MgIn (Cmmm), lithium substituting for magnesium (Li_Mg), under -2% of biaxial strain in the (110) plane ({100} on the underlying cubic axes), 1 in 16 by GGA-PBE → unit-cell parameter a 4.516 angstrom, length of lattice vector b 4.704 angstrom, c lattice constant 4.343 angstrom, mean dopant–neighbour distance over the 12 closest atoms 3.172 angstrom, volume change per atom -0.442 %